Q: What does LDA give for neutral V$_\text{In}$ (next to 1 In, 2 S and 1 Se) in In$_{3}$GaSeS$_{3}$ (No. 6) (32-atom supercell, referenced to the pure elements) (remark: doubtful: it includes the strain energy of another functional's geometry)?
A: The defect formation energy is 3.6 eV.

Q: What does GGA-PBEsol give for neutral V$_\text{Cs}$ in cesium potassium cadmium fluoride (Cs$_{2}$KCdF$_{6}$) (No. 12) (simulation box of 30 atoms)?
A: The average nearest-neighbor outward relaxation at the defect site is 0.166 Å and the largest host-atom relaxation distance is 0.344 Å.

Q: What does rev-vdW-DF2 give for the (101) surface of zirconium vanadium nitride (Zr$_{4}$VN$_{4}$) (No. 87) (t$_{film}$ = 7.6 Å) (remark: doubtful: it includes the strain energy of another functional's geometry)?
A: The E$_{surf}$ is 2.5 J m⁻².

Task: estimate the r²SCAN result for I$_\text{Te}$ (site 2 of 3) in mercury zinc telluride (Hg$_{3}$Zn$_{2}$Te$_{5}$) (No. 22) (1-in-15 replacement).
Answer: cell parameter a 6.390 Å, b 6.384 Å, c 32.62 Å, average nearest-neighbor distance at the 4-coordinate dopant site 3.136 Å and lattice volume change on a per-atom basis 2.181 %